First-principles data

r2SCAN meta-GGA predicts that Hg7Se2Te5 (P1) has an a of 4.573 Å, a b-axis length of 7.921 Å and a unit-cell edge length c of 13.68 Å. HSE06 hybrid DFT predicts that a substitutional lead impurity at the germanium site (site 1 of 3) in trigonal RhGe4 (P3121) (1 of 24 replaced) has a density of states within about 0.4 eV of the Fermi energy of 0.211 states/eV per atom. HSE06 hybrid DFT predicts that a (100) slab of monoclinic Fe5Ga (C2/m) (slab thickness = 3.4 Å) has a net magnetization of 2.59 μB/atom. OFR2 predicts that ZrNi2In5 (C2/m) has a density of states within about 0.4 eV of the Fermi energy of 0.377 states/eV per atom. DFT (PBEsol) predicts that tetragonal Zr8Ni (I4/mmm) has a V/N of 20.5 Å³/atom. r2SCAN+D3(BJ)-ATM predicts that a neutral vacancy on the aluminum sublattice (site 4 of 4) in rhombohedral CdAl4P4Se (R3m) (vs. pure elements, 40 atoms/cell) (remark: doubtful: it includes the strain energy of another functional's geometry) has a defect formation enthalpy ΔH_f of 5.42 eV. DFT (PBEsol) predicts that Hf5TiNi4Zn2 (I4/mmm) has a density of states within about 0.4 eV of the Fermi energy of 1.029 states/eV per atom. DFT (PBEsol) gives a substitutional chromium impurity at the cobalt site in L21 TiCo2Al (1 of 16 replaced) an energy of substitution of 1.16 eV.